Simulation summary

CH on Mo(111), 1.2 nm² cell; r²SCAN+rVV10//rev-vdW-DF2 (remark: at best metastable in rev-vdW-DF2; lies above a mixture of thinner and denser layers in rev-vdW-DF2); integral formation energy per adsorbate at 6.7 nm⁻², CH₄(g)/H₂(g) references: 0.60 eV
an adlayer of NH2 on Mo/Si-terminated tetragonal MoSi2(110), 1.25 nm² cell; RPBE//rev-vdW-DF2 (remark: not checked against measurements; the surface itself rearranges; at best metastable in rev-vdW-DF2); integral formation energy per adsorbate at 15.2 nm⁻², NH₃(g)/H₂(g) references: 0.71 eV
atomic Cl adlayer on Ru(0001), 1.02 nm² cell; optB88-vdW//rev-vdW-DF2; E_f per adsorbate at 8.8 nm⁻² (average, referenced to Cl₂(g)): -2.19 eV; E_f per adsorbate at 10.8 nm⁻² (average, referenced to Cl₂(g)): -1.92 eV; E_f per adsorbate at 11.8 nm⁻² (average, referenced to Cl₂(g)): -1.83 eV
atomic Al adlayer on Ir(111), 1.03 nm² cell; rev-vdW-DF2 (remark: not checked against measurements); ΔEf per adsorbate at 13.6 nm^-2 vs. Al(s), mean: -1.11 eV; ΔEf per adsorbate at 15.5 nm^-2 vs. Al(s), mean: -0.99 eV